First-principles data

formula	symmetry	system	functional	remark	specific surface energy [J/m²]
AlB<sub>2</sub>N<sub>2</sub>P	I-4m2	(100) surface, 5.9 Å film	r2SCAN	doubtful: the cells may differ in a second way, such as a distortion that only some of them made, so their differences needn't come from the stated change	0.95
Ru<sub>3</sub>W	I4/mmm	(100) surface, 3.8 Å film	r2SCAN	-	3.24
V<sub>5</sub>Nb	P-3m1	(10-10) surface, 11.1 Å film	r2SCAN	-	2.78
CuLa<sub>3</sub>	Pnma	(100) surface, 3.5 Å film	r2SCAN+SOC	doubtful: it includes the strain energy of another functional's geometry	0.99
MnV<sub>2</sub>Ti	Immm	(100) surface, 8.8 Å film	BEEF-vdW	doubtful: it includes the strain energy of another functional's geometry	2.63
Pt<sub>5</sub>Co<sub>3</sub>Fe<sub>2</sub>	P4/mmm	(110) surface, 5.7 Å film	PBEsol	-	2.58
Zn<sub>2</sub>OS	I-42d	(110) surface, 5.2 Å film	PBEsol	-	0.67
Ni<sub>2</sub>Ti<sub>3</sub>Si<sub>4</sub>	C2/m	(001) surface, 13.6 Å film	AM05	doubtful: it includes the strain energy of another functional's geometry	1.79
BaMg2FeH8	P-3m1	(10-10) surface, 3.9 Å film	HISS	doubtful: it includes the strain energy of another functional's geometry	0.50
TaNbMoMn	F-43m	(110) surface, 11.0 Å film	PBEsol	-	2.96
Pd<sub>5</sub>Pt	C2/m	(010) surface, 16.5 Å film	PBEsol	-	1.98
In<sub>3</sub>TiZr<sub>4</sub>	I4/mmm	(100) surface, 8.7 Å film	HSE06	doubtful: it includes the strain energy of another functional's geometry	1.51
NbAl<sub>2</sub>KO<sub>6</sub>	C2/c	(001) surface, 5.7 Å film	PBEsol	-	0.51
PtTl<sub>2</sub>Cl<sub>6</sub>	Fm-3m	(111) surface, 16.8 Å film	PET-OMat-S (machine-learned potential)	-	0.04
Pd<sub>2</sub>Cr<sub>2</sub>C	R-3m	(10-11) surface, 9.6 Å film	HSEsol	doubtful: it includes the strain energy of another functional's geometry	0.15
Sc<sub>2</sub>SbSe	Pnma	(001) surface, 13.4 Å film	PBEsol	-	1.39